When the (110) surface of TiNbMo in I4mm is calculated with DFT-r2SCAN, the workfunction is 4.55 eV.
We ran r2SCAN+rVV10 on the (010) face of Cs2Ge2SiO7 in Cc, monoclinic and found that its semilocal IP is 4.15 eV and its electron affinity at the semilocal level is 0.51 eV.
When NaDyO2 in R-3m, rhombohedral is calculated with r2SCAN+rVV10, the cell volume per atom is 13.6 Å^3/atom.
We ran DFT-r2SCAN on WAl3 in C2/m, monoclinic and found that its bulk modulus is 156 GPa.
When TiSi2O6 in P-1, triclinic is calculated with DFT-r2SCAN, the bulk modulus is 56 GPa.
When Ta6Au3N2 in P-31m, trigonal is calculated with DFT-r2SCAN, the formation enthalpy is -0.55 eV atom⁻¹.
When Ni4Zn2AlGe in P4/mmm, tetragonal is calculated with DFT-PBEsol, the magnetic moment is 0.00 μ_B/atom.
We ran HSE06+D3 on HgZn2S3 in Cmc21, orthorhombic and found that its magnetic moment is 0.00 μ_B/atom.
When the (10-13) face of Hf4WC5 in P63/mmc, hexagonal is calculated with DFT-r2SCAN (remark: perhaps lowered by a distortion), the E_surf is 3.03 J m⁻².
We ran DFT-HSE06 on LiTlMgGeSe4 in I-4 and found that its theoretical bandgap is 2.25 eV.
We ran RPBE on Zn2In2S5 in P-3m1, trigonal (remark: on (0001)) and found that its potential of zero charge (RPBE) is 1.46 V and its electrochemical double layer capacitance per unit area at the RPBE level is 10.6 μF/cm².
When the (001) face of ZrSiTe (zirconium silicon telluride) in P4/nmm, tetragonal is calculated with r2SCAN+rVV10, the E_surf is 0.24 J m⁻².
We ran DFT-r2SCAN on Y3ZnPO3F2 in P4/nmm, tetragonal and found that its bulk modulus is 111 GPa.
When MnSn3O8 in Pmmm, orthorhombic is calculated with r2SCAN+rVV10 (remark: the magnetic order is undecided), the site magnetic moment (max.) is 2.58 Bohr magnetons, the saturation magnetic polarisation J_s is 0.26 T and the energy change from FM to the most stable non-FM ordering is 0.0 meV per magnetic atom.
We ran DFT-r2SCAN on the (001) face of Ni2PtAl2Ge in P4/mmm, tetragonal (remark: on (001), nearest to Ni) and found that its energy barrier for dissociating gaseous H2 on the surface (r²SCAN) is 0.64 eV, its H2 dissociation TS energy (r2SCAN) is 0.57 eV and its adsorption energy ΔE_ads of H2 dissociated into neighboring fragments, calculated with r2SCAN is 0.18 eV.
We ran an optimally tuned hybrid with spin-orbit coupling on CH3NH3TlGe2Cl6 in P1, triclinic and found that its theoretical bandgap is 4.42 eV.
When the (111) face of Cu3Au-type MgPt3 is calculated with DFT-r2SCAN, the workfunction is 4.82 eV.
We ran r2SCAN+rVV10 on Mg12Cd2SnTe16 in Imm2 and found that its cell volume per atom is 33.9 Å^3/atom.
We ran DFT-r2SCAN on BaLa4Dy4Ru6 in P4/mmm (remark: 4f moments left out; the magnetic order is undecided) and found that its site magnetic moment (max.) is 0.20 Bohr magnetons, its saturation magnetic polarisation J_s is 0.00 T, its spin polarization ratio at the Fermi energy (absolute value) is 0.00 % and its energy change from FM to the most stable non-FM ordering is 0.0 meV per magnetic atom.
When La3Si2 in R-3, rhombohedral is calculated with DFT-r2SCAN, the bulk modulus is 47 GPa.
When Lu2SeS2 in Immm, orthorhombic is calculated with r2SCAN+rVV10, the G-modulus is 35 GPa and the Young's modulus E is 87 GPa.
When In4Se5S in Imm2, orthorhombic is calculated with r2SCAN+rVV10, the G-modulus is 16 GPa and the Young's modulus E is 44 GPa.
When Sr9Bi2Te6 in P-3m1, trigonal is calculated with DFT-HSE06, the theoretical minimum direct band gap is 1.79 eV and the theoretical band-gap energy (incl. SOC) is 1.05 eV.
When La17GdCu6O36 in C2/m, monoclinic is calculated with r2SCAN+U, the formation enthalpy is -3.02 eV atom⁻¹.
When InS (indium monosulfide) in Pnnm, orthorhombic is calculated with DFT-r2SCAN, the clamped-ion permittivity ε_∞ computed with the r2SCAN functional is 7.75.
We ran DFT-r2SCAN on Pt4Sc3InO14 in R-3m, rhombohedral and found that its cell volume per atom is 11.0 Å^3/atom.
We ran DFT-r2SCAN on Tl2Mg2S3 in R-3m, rhombohedral and found that its cell volume per atom is 23.6 Å^3/atom.
We ran r2SCAN+rVV10 on CdBiSb in P1, triclinic and found that its density is 8.46 g cm⁻³, its energy relative to competing phases is 116 meV per atom, its crystal binding energy relative to isolated atoms is 2.14 eV atom⁻¹ and its Fermi-level density of states is 0.38 per eV per atom.
We ran DFT-r2SCAN on DyMgCu4 in F-43m, cubic and found that its formation enthalpy is -0.24 eV atom⁻¹.
When SrMg2Ir in Cmcm is calculated with DFT-r2SCAN, the bulk modulus is 47 GPa.
We ran DFT-r2SCAN on Fe7Ir6Sb7 in R3, rhombohedral and found that its magnetic moment is 0.87 μ_B/atom.
When CrNb2AsTe3 in P21/m is calculated with DFT-r2SCAN (remark: the magnetic order is undecided), the site magnetic moment (max.) is 2.97 Bohr magnetons, the saturation magnetic polarisation J_s is 0.20 T, the spin polarization ratio at the Fermi energy (absolute value) is 29 % and the energy change from FM to the most stable non-FM ordering is 3 meV per magnetic atom.